Cu2NiO2 in C2/c was studied in Boltzmann equation in r2SCAN+U (remark: without scattering by spins), where its ratio of maximum to minimum directional lattice thermal conductivity at 300 K from the Boltzmann transport equation with r2SCAN+U equals 2.70, its lowest directional κ_L at 300 K (r2SCAN+U, phonon BTE) equals 3.23 W/(m·K) and its average lattice thermal conductivity at 300 K (r2SCAN+U) equals 5.50 W/(m·K). CdSiP2 in I-42d was studied in DFT-HSE06, where its ion-clamped dielectric constant equals 8.99, its lowest optical phonon frequency at Γ equals 71 cm^-1 and its highest Γ-point phonon frequency including LO–TO splitting equals 515 cm^-1.